crystal & space group & case & theory & remark & energy of substitution [eV] \\
\hline
Rb3NiO2 & P42/mnm & Co substituting for Ni, 1 in 4 & r²SCAN & - & -0.28 \\
B20 PdAl & - & substitutional arsenic impurity at the aluminum site (As(Al)), 1 out of 16 & PET-OMat-S (machine-learned potential) & - & 1.42 \\
Sr₂IrNi₃Sn₄ & P4̄m2, No. 115 & substitutional cobalt impurity at the nickel site (Co(Ni)) (4-fold site), 1 out of 12 & GGA-PBEsol & - & 0.42 \\
argutite (GeO₂) & - & substitutional niobium impurity at the germanium site (Nb(Ge)), 1 out of 16 & HSE & doubtful: it includes the strain energy of another functional's geometry & -2.09 \\
ZnTiSiO₅ & Cc, No. 9 & substitutional cadmium impurity at the zinc site (Cd(Zn)), 1 out of 4 & GAM & doubtful: it includes the strain energy of another functional's geometry & 0.60 \\
HfRh₄Zn₂Si & P4/mmm, No. 123 & substitutional antimony impurity at the silicon site (Sb(Si)), 1 out of 4 & AM05 & doubtful: it includes the strain energy of another functional's geometry & 1.55 \\
Mn₃Al₁₀ & P6₃/mmc, No. 194 & substitutional arsenic impurity at the aluminum site (As(Al)) (12-fold site), 1 out of 20 & HSE & doubtful & 0.34 \\
perovskite CaSnO₃ & - & substitutional selenium impurity at the oxygen site (Se(O)) (next to 2 Ca and 2 Sn), 1 out of 24 & r²SCAN & - & 5.00 \\
chalcopyrite AgAlS2 & I-42d & Pb substituting for Ag, 1 in 8 & HSE & doubtful: it includes the strain energy of another functional's geometry & 2.27 \\
Ge₆Si₅C & Pm, No. 6 & substitutional bismuth impurity at the germanium site (Bi(Ge)) (site 2 of 6), 1 out of 12 & HSE & - & 1.72 \\
YIrZn & Cmcm, No. 63 & substitutional cobalt impurity at the iridium site (Co(Ir)), 1 out of 12 & MACE-MPA-0 (machine-learned potential) & - & 1.25 \\
VCo₂NiSi₅ & P3m1, No. 156 & substitutional arsenic impurity at the silicon site (As(Si)) (site 1 of 5), 1 out of 20 & r2SCAN+rVV10 & - & 0.82 \\
SrVNiAs₂ & I4̄m2, No. 119 & substitutional copper impurity at the nickel site (Cu(Ni)), 1 out of 5 & r²SCAN & - & 0.26 \\
ordered InAs₀.₈₇₅Sb₀.₁₂₅ & P4̄m2, No. 115 & substitutional titanium impurity at the indium site (Ti(In)) (next to 3 As and 1 Sb), 1 out of 16 & r2SCAN+D3(BJ)-ATM & doubtful: it includes the strain energy of another functional's geometry & 0.22 \\
Cs₃As₂Cl₉ & P3̄m1, No. 164 & substitutional rubidium impurity at the cesium site (Rb(Cs)) (site 2 of 2), 1 out of 6 & DFT-LDA & doubtful: it includes the strain energy of another functional's geometry & 0.31 \\
Nb₂V₂C₃ & R3m, No. 160 & substitutional nitrogen impurity at the carbon site (N(C)) (site 1 of 3), 1 out of 12 & r²SCAN & - & -1.17 \\
CoSe & R3m, No. 160 & substitutional bismuth impurity at the selenium site (Bi(Se)), 1 out of 15 & HSE & - & 1.63 \\
Ba₂AuZn₃ & Fmmm, No. 69 & substitutional cadmium impurity at the gold site (Cd(Au)), 1 out of 4 & PET-OMat-S (machine-learned potential) & - & 0.88 \\
HfTi4NbN6 & P4/mmm & Zr substituting for Ti (site 2 of 2), 1 in 16 & MS-PBEl & doubtful: it includes the strain energy of another functional's geometry & 0.15 \\
Lu2Si2O7 & C2/m & Re substituting for Si, 1 in 6 & HSE & doubtful: two programs disagree under PBEsol & 7.28 \\
SiC₂N₄ & Pn3̄m, No. 224 & substitutional nickel impurity at the carbon site (Ni(C)), 1 out of 16 & r²SCAN & - & 4.21 \\
Pd3In7 & Im-3m & Mg substituting for Pd, 1 in 12 & GGA-PBEsol & - & 1.65 \\
NbPd5Ag2 & I4/mmm & Pt substituting for Pd (next to 4 Ag, 2 Nb and 6 Pd), 1 in 20 & r²SCAN & - & -0.23 \\
hexagonal NbB₂ & - & substitutional rhodium impurity at the niobium site (Rh(Nb)), 1 out of 8 & mBEEF & doubtful: it includes the strain energy of another functional's geometry & 2.45 \\